Computed values

With SevenNet-0 (machine-learned potential), we obtain for Co3Fe [C2/m] a G_Hill of 53.49 GPa, a VRH-averaged elastic modulus E of 146.6 GPa, a Poisson's ratio (Hill) of 0.370, a polycrystalline longitudinal sound velocity of 5.445 km s⁻¹, a vt (polycrystal) of 2.476 km s⁻¹ and a Debye temperature from elastic constants of 372.9 K. Calculations on N2SiZn [P3m1] ((0001)-plane biaxial strain: +2.4%) with PBE yield a lattice parameter a of 3.146 Å, a c-axis lattice parameter of 5.219 Å, a ρ_calc of 4.508 g/cm³, a nearest-neighbor distance averaged over all atoms of 1.809 Å, a shortest Zn–neighbor distance in the first coordination shell of 1.976 Å and a longest Zn bond length in the first coordination shell of 2.133 Å. Calculations on LaLuO3 [P3m1] with PBEsol yield a lowest optical-branch frequency at the BZ center (negative for an imaginary mode) of 100.0 1/cm, an orientationally averaged electronic relative permittivity εr,∞ of 4.604, a long-wavelength index of refraction (isotropic average) of 2.146 and an extraordinary minus ordinary refractive index of -0.033. With PBE, we obtain for MoCoCu2 [Amm2] a heat of formation of 0.23 eV atom⁻¹.